Calculated properties

Calculations on a neutral vacant Se site (Va(Se)) (next to 3 Mo) in ordered W₀.₂₅Mo₀.₇₅SSe in P6̄m2 (36-site supercell) with GFN1-xTB (tight binding) (remark: doubtful: it relaxed to a cell whose proportions differ from the given one's by over 8%) yield a calculated widest gap near the Fermi level of 0.421 eV and a calculated gap between filled and empty levels of 0.421 eV. With B3LYP, we obtain for K₂TiO₃ in Cmcm a calculated widest gap near the Fermi level of 5.489 eV and a calculated gap between filled and empty levels of 5.489 eV. Calculations on a 2D sheet of Sn₃TeSe₈ in R3̄m (2 ML) with sX-LDA (remark: doubtful: this k-mesh is coarse for a metal) yield an electron affinity of 5.7 eV. Calculations on a (110)-oriented slab of LuCd (thickness ~13 Å, In replacing the outermost Cd atoms) with HISS+SOC yield a density of states within about 0.2 eV of the Fermi level of 0.556 states/eV per atom.